First-principles data

Mg3Rh3Ge [R-3m]
functional: DFT-PBEsol
electronic DOS in a window of about ±0.4 eV centered on the Fermi energy: 0.225 states/eV per atom

rhombohedral In2Ga2N3As [R3m]
functional: r2SCAN+rVV10
electronic DOS in a window of about ±0.4 eV centered on the Fermi energy: 0.065 states/eV per atom